Simulation summary

With r2SCAN on HSE06 geometries, we obtain for a nearest-neighbor Hf_Al–V_N pair in wurtzite aluminium nitride in P63mc, no. 186 (charge 0, spin 1, about Cs symmetry, nucleus: Al with 3 N at 1.89 to 1.92 Å, 2.84 Å from the atom with the most spin) a quadrupole coupling eQVzz/h of ²⁷Al of 6.25 MHz and a net spin on the atom (in its Voronoi cell) of 0.220 electrons.

Calculations on a nearest-neighbor Ca_Al–Cl_O pair in alpha-aluminium oxide in R-3c, no. 167 (charge +1, spin 1/2, about C1 symmetry, nucleus: Al with 6 O at 1.85 to 1.97 Å, 1.87 Å from the atom with the most spin) with r2SCAN on HSE06 geometries (remark: the sign means little, as η is near 1) yield a quadrupole coupling eQVzz/h of ²⁷Al of -1.28 MHz.